Computed values

Task: estimate the rev-vdW-DF2 result for scission of surface-bound CC(O)O into surface-bound CO₂ and a carbon adatom on Ir(100) (remark: not checked against measurements).
Answer: reaction energy relative to isolated adsorbed species, without coadsorbate interactions -0.49 eV

Task: estimate the ωB97M-V//r2SCAN+rVV10 result for the reaction O-AlCl2* + H2O → O-AlCl(OH)* + HCl (co-reactant's ligand exchange; following O-H* + AlCl3 → O-AlCl2* + HCl; the grafted Al is bonded to one O and one OH of the surface) on hydroxylated (0001) surface of hexagonal La₂O₃ with 10.0 OH groups per nm² (lateral cell area of 1.20 nm²) (remark: not checked against measurements; other bonds change too).
Answer: reaction energy after desorption of the gaseous product, relative to the separated reactants 0.43 eV, reaction energy excluding product desorption (separated reactants to adsorbed products) 0.19 eV and desorption energy of the gaseous product 0.24 eV